HSE gives a KBS$_{2}$(10$\bar{1}$1) slab [R$\bar{3}$c, No. 167] (10.7 Å thick) a calculated lowest direct band-gap energy E$_{dir}$ of 3.527 eV.

HSE gives a SrBaSi(110) slab [F$\bar{4}$3m, No. 216] (10.9 Å thick) a calculated lowest direct band-gap energy E$_{dir}$ of 0.614 eV.

HISS gives the (11-20) surface of CsKCd2Sb2 [P-3m1] (4.8 Å film) a calculated lowest direct band-gap energy E$_{dir}$ of 1.373 eV.

HSE gives a LuYO$_{3}$(0001) slab [R$\bar{3}$, No. 148] (9.9 Å thick) a calculated lowest direct band-gap energy E$_{dir}$ of 3.742 eV.

HSE12s gives a RbHS(010) slab [P2$_{1}$/m, No. 11] (10.1 Å thick) a calculated lowest direct band-gap energy E$_{dir}$ of 3.925 eV.

HSE gives an Al$_{2}$GaAsSb$_{2}$(010) slab [Cm, No. 8] (4.2 Å thick) a calculated lowest direct band-gap energy E$_{dir}$ of 2.152 eV.

r2SCAN+D4+SOC predicts that an Ag$_{2}$BeI$_{4}$(101) slab [I$\bar{4}$2m, No. 121] (16.7 Å thick) has a calculated lowest direct band-gap energy E$_{dir}$ of 2.936 eV.

HSE06+D3(BJ) gives TiGeTe6 [C2/m] a calculated lowest direct band-gap energy E$_{dir}$ of 0.751 eV and a directionally averaged hole effective mass (harmonic mean) of 0.373 m_e.